First-principles data

tetragonal ordered Sn$_{0.25}$Si$_{0.75}$ (space group P-4m2, No. 115) by DFT (PBEsol) → volume 23.2 Å^3/atom
orthorhombic V$_3$CN$_2$ (space group Amm2, No. 38) by DFT (PBEsol) (remark: without LO-TO splitting) → maximum zone-center phonon frequency (no LO-TO splitting) 744 cm⁻¹
tetragonal FrNa$_2$AsS$_4$ (space group I-42m, No. 121) by DFT (PBEsol) (remark: without LO-TO splitting) → maximum zone-center phonon frequency (no LO-TO splitting) 397 cm⁻¹
tetragonal Cd$_2$PtAg (space group P4/mmm, No. 123) by SCAN+rVV10 → formation enthalpy -0.20 eV/atom
tetragonal Ti$_3$Sn (space group I4/mmm, No. 139) by DFT (PBEsol) (remark: doubtful) → Drude plasma frequency for light polarized along c 2.990 eV, ρλ along the c-axis 13.56 10⁻¹⁶ Ω m²
tetragonal YScAl$_2$N$_4$ (space group P4mm, No. 99) by DFT (PBEsol) → volume 10.9 Å^3/atom
NbVFe (space group Imma), -1.2% biaxial strain in the (010) plane by hybrid DFT (HSE06) → volume 13.3 Å^3/atom
tetragonal Na$_2$BaP$_2$ (space group I4/mmm, No. 139) by SCAN+rVV10 → theoretical E$_{gap}$ 0.48 eV